DFT results

indium zinc oxide (amorphous, 1 In per 2 Zn), Zn atom (with a share of the trapped electrons; neighbours O at 1.99, 2.00 and 2.02 Å; nearest metal Zn at 2.48 Å; 1.78 Å from the defect) at an O vacancy (charge 0; the missing O was bonded to 4 Zn; nearest metals Zn at 1.6 Å, Zn at 1.7 Å, Zn at 1.8 Å, Zn at 2.4 Å and Zn at 3.4 Å) | LAK on r²SCAN geometries (remark: such values missed their lab check; a learned potential made the glass; the sign means little, as η is near 1) | quadrupole coupling C_Q of ⁶⁷Zn -5.9 MHz | field-gradient asymmetry η 0.90
gallium zinc oxide (amorphous, 1 Ga per 5 Zn), Zn atom (neighbours O at 1.93, 1.95 and 1.98 Å; H at 1.67 Å; nearest metal Zn at 2.55 Å; 1.67 Å from the defect) at an O vacancy holding one H (charge +1; as H on metal; the missing O was bonded to 5 Zn; nearest metals Zn at 2.1 Å, Zn at 2.1 Å, Zn at 2.4 Å, Zn at 2.4 Å and Zn at 2.8 Å) | LAK on r²SCAN geometries (remark: such values missed their lab check; a learned potential made the glass) | quadrupole coupling C_Q of ⁶⁷Zn 20.6 MHz | field-gradient asymmetry η 0.50
amorphous Ga-Zn oxide (Ga:Zn = 1:1), Zn atom (bonded to 4 O; 3.74 Å from the defect) at an O vacancy holding one H (charge +1; as H on metal; the missing O was bonded to 1 Ga and 2 Zn; nearest metals Zn at 1.6 Å, Zn at 1.9 Å, Ga at 2.8 Å, Ga at 3.2 Å and Ga at 3.4 Å) | r²SCAN (remark: such values missed their lab check; a learned potential made the glass; includes a lasting rearrangement of the glass; the sign means little, as η is near 1) | quadrupole coupling C_Q of ⁶⁷Zn -11.0 MHz | field-gradient asymmetry η 0.91
indium zinc oxide (amorphous, 1 In per 3 Zn), Zn atom (bonded to 4 O; 2.79 Å from the defect) at an O vacancy with one H 3.2 Å away (charge -1; as H on metal; the missing O was bonded to 4 Zn; the metals nearest to the vacant site are Zn at 1.5 Å, Zn at 1.6 Å, Zn at 2.0 Å, Zn at 2.7 Å and Zn at 3.2 Å) | LAK on r²SCAN geometries (remark: such values missed their lab check; a learned potential made the glass; it may ionize in a larger cell; metals trap two of the electrons, and in HSE06 such forms are almost never as stable as charge +1) | quadrupole coupling C_Q of ⁶⁷Zn 28.7 MHz
indium zinc oxide (amorphous, 1 In per 5 Zn), Zn atom (bonded to 4 O; 2.39 Å from the defect) at two interstitial H from a split H2 (charge 0; as one H on metal and a hydroxyl; the metals nearest to either H are Zn at 1.7 Å, Zn at 1.7 Å, Zn at 2.3 Å, Zn at 2.4 Å and Zn at 2.6 Å) | LAK on r²SCAN geometries (remark: such values missed their lab check; a learned potential made the glass) | quadrupole coupling C_Q of ⁶⁷Zn 19.5 MHz
amorphous In-Ga-Zn oxide (In:Ga:Zn = 10:1:1), Zn atom (bonded to 4 O; 3.60 Å from the defect) at an O vacancy holding one H (charge -1; as H on metal; the missing O was bonded to 4 In; nearest metals In at 2.0 Å, In at 2.5 Å, In at 2.5 Å, Ga at 2.7 Å and In at 3.2 Å) | r²SCAN (remark: such values missed their lab check; a learned potential made the glass; it may ionize in a larger cell; metals trap two of the electrons, and in HSE06 such forms are almost never as stable as charge +1; includes a lasting rearrangement of the glass) | quadrupole coupling C_Q of ⁶⁷Zn -15.8 MHz | field-gradient asymmetry η 0.09
indium zinc oxide (amorphous, 1 In per 1 Zn), Zn atom (bonded to 4 O at 1.89 to 2.04 Å), quenched sample no. 7, free of defects | r²SCAN with semicore states (remark: such values missed their lab check; a learned potential made the glass) | quadrupole coupling C_Q of ⁶⁷Zn 20.1 MHz
amorphous In-Ga-Zn-O (In:Ga:Zn = 2:3:1), Zn atom (bonded to 5 O and 1 H; to 5 O without the defect; 1.96 Å from the defect) at interstitial H (charge -1; as H on metal; nearest metals Zn at 1.7 Å, Zn at 2.0 Å, In at 2.4 Å, In at 2.8 Å and Ga at 3.6 Å) | r²SCAN (remark: such values missed their lab check; a learned potential made the glass; usually not the lowest form at this charge; includes a lasting rearrangement of the glass) | quadrupole coupling C_Q of ⁶⁷Zn 18.0 MHz | field-gradient asymmetry η 0.10